Computed values

crystal & space group & case & method & remark & result \\
\hline
Si(110) covered with hydrogen except at the reacting site & - & band of the Si-H stretch of SiH bonded to three Si (the lower in wavenumber of 2 such; one mode per cell) at the reacting site after the step H2O(g) → OH* + H* (at two bonded surface atoms (bare Si and bare Si)), 1.3 nm² cell & rev-vdW-DF2 & the product may have lower forms & bond length averaged over the stretching bonds 1.516 Å \\
HfO2(001) (monoclinic phase, bare surface) & - & etch step *HfCl + HCl(g) → *HfCl-Cl + H (on 1 O), where Cl is shared with Hf (HCl splitting its H-Cl bond; once the site has reacted with 1 HCl), 1.06 nm² cell & r2SCAN+rVV10 & not checked against measurements; the surface is metastable, as it has a lower form & initial-state adsorption energy E_ads (negative values indicate binding) -0.30 eV; reaction energy relative to the separated reactants -1.12 eV \\
(101) surface of α-cristobalite SiO2 with 4.9 Q³ silanols per nm² & - & reaction Si-O-H* + SiMe3(NMe2) → Si-O-SiMe3* + HNMe2 (next cycle's ligand exchange; following O-H* + SiCl4 → O-SiCl3* + HCl and then O-SiCl3* + H2O → O-SiCl2(OH)* + HCl and then O-SiCl2(OH)* + H2O → O-SiCl(OH)2* + HCl and then O-SiCl(OH)2* + H2O → O-Si(OH)3* + HCl; the grafted Si is bonded to one O of the surface), 1.63 nm² cell & HSE06-D3(BJ)//r2SCAN+rVV10 with a ωB97M-V cluster correction & r2SCAN+rVV10 missed its lab check on barriers; a barrierless path may exist & activation energy from the adsorbed state 0.75 eV; energy of the activated complex with the isolated reactants taken as zero -0.24 eV; E(TS) − E(adsorbed products) 1.11 eV \\
hydroxylated alpha-Al2O3 (0001) carrying 15.3 × 10¹⁴ bridging OH/cm² & - & band of the antisymmetric deformation of CH3 bonded to Al (4 modes per cell) at the reacting site after the step O-SiMe3* + AlMe3 → O-AlMe2* + SiMe4 (earlier: SiMe3(NMe2) binds at O-H and loses NMe2 as HNMe2), 1.4 nm² cell & rev-vdW-DF2 & not checked against measurements; the product may have lower forms & IIR per cell (E ⊥ surface) 4.4 km/mol \\
low-density non-crystalline InGaZnO4 (mass density 5.53 g/cm³) & - & O atom (neighbours Zn at 1.95 Å (which has 4 O), In at 2.17 Å (3 O), In at 2.19 Å (5 O), In at 2.25 Å (5 O); 2.82 Å from the defect) at an O vacancy holding one H (charge 0; as H on metal; the missing O was bonded to 4 In; nearest metals In at 2.2 Å, In at 2.3 Å, In at 2.6 Å, In at 2.7 Å and Ga at 3.6 Å) & HSE06 on r2SCAN geometries & a learned potential made the glass; this form is never the stable one in HSE06 & Ns↑ − Ns↓ in the atom's PAW sphere 0.011 electrons; atomic p spin population (PAW sphere) 0.093 electrons \\
*HCHO → *HCO + *H on CO*-precovered Ru(0001), 9.8 CO* nm⁻² & - & 1.02 nm² cell & rev-vdW-DF2 & - & C-H bond length in the transition state (breaking bond) 1.55 Å; rigid-slab imaginary frequency at the first-order saddle point, given as a positive number 571 cm^-1; total net Bader charge of the adsorbed species in the TS geometry -0.40 e; change in forward activation energy on including zero-point energy -0.14 eV \\
zinc diffusion along the Σ5 (210)[001] symmetric tilt grain boundary in fcc iridium & - & - & r²SCAN & this method missed its lab check & Q ∥ [001] (incl. any defect formation) 2.38 eV; Q ∥ [1-20] (incl. any defect formation) 2.91 eV; change in diffusion activation energy from bulk to boundary (direction of lowest activation energy) -1.72 eV; lowest grain-boundary diffusion activation energy relative to bulk, including the segregation energy -1.93 eV \\
(Li, Nb) co-doped layered hexagonal GaN with 16.7% Li and 16.7% Nb on the cation sites, layers held flat & - & stress-free, one quasi-random Ga32Li8Nb8N48 cell & r2SCAN+rVV10 & - & unit-cell volume per cation site 22.66 Å³; ratio of lattice constants c/a 1.362 \\
amorphous In-Ga-Zn-O (In:Ga:Zn = 2:3:1) & - & O atom (neighbours Ga at 1.94 Å (which has 5 O), In at 2.12 Å (6 O), Ga at 2.14 Å (5 O), In at 2.25 Å (5 O); 3.74 Å from the defect) at an O vacancy holding one H (charge +1; as H on metal; the missing O was bonded to 1 In and 2 Ga; nearest metals Ga at 1.8 Å, In at 2.2 Å, Ga at 2.5 Å, Ga at 3.4 Å and Ga at 3.8 Å) & LAK on r2SCAN geometries & such values missed their lab check; a learned potential made the glass; the sign means little, as η is near 1 & ¹⁷O quadrupole coupling constant (C_Q) -2.36 MHz; EFG tensor asymmetry 0.92 \\
2H-WS2 & P63/mmc & vacancy of W, net spin 2 μB at charge -2 and 1 μB at charge -3 & r²SCAN & the spin is unsure; one charge would lose its carrier to a band; an unsure charge correction; such values missed their lab check & lattice relaxation energy in charge state -2, starting from the relaxed structure of charge state -3 0.06 eV; Huang–Rhys S of the final charge state -2 after a vertical transition at the geometry of charge state -3 3.4; effective phonon energy ħΩ in charge state -2, along the -2/-3 configuration coordinate 17 meV; lattice relaxation energy in charge state -3, starting from the relaxed structure of charge state -2 0.05 eV; Huang–Rhys S of the final charge state -3 after a vertical transition at the geometry of charge state -2 3.1; effective phonon energy ħΩ in charge state -3, along the -2/-3 configuration coordinate 17 meV \\
amorphous In-Ga-Zn oxide (In:Ga:Zn = 1:2:1) & - & In atom (with a share of the trapped electrons; neighbours O at 2.10, 2.19, 2.25 and 2.30 Å; nearest metal Ga at 2.67 Å; 1.52 Å from the defect) at an O vacancy with one H 3.5 Å away (charge -1; as H on metal; the missing O was bonded to 1 In and 2 Ga; the metals nearest to the vacant site are In at 1.5 Å, Ga at 1.7 Å, In at 2.6 Å, Ga at 2.9 Å and Ga at 3.2 Å) & LAK on r2SCAN geometries & such values missed their lab check, which had only other elements; a learned potential made the glass; metals trap two of the electrons, and in HSE06 such forms are almost never as stable as charge +1 & ¹¹⁵In quadrupolar coupling constant C_Q -377 MHz; EFG tensor asymmetry 0.29 \\
solid Co(C10H16BN4)2 (C10H16BN4 has SMILES Cc1cc(C)n([BH2-]n2nc(C)cc2C)n1) & - & molecular crystal, space group P21/c, 4 formula units per primitive cell & r2SCAN+rVV10//rev-vdW-DF2 & the same calculation in rev-vdW-DF2 missed its lab check on differences between like compounds & magnitude of the static lattice energy (vibrations neglected) 181.1 kJ mol⁻¹; enthalpy of sublimation at 298 K, estimated as the static sublimation energy minus 2RT 176.2 kJ mol⁻¹ \\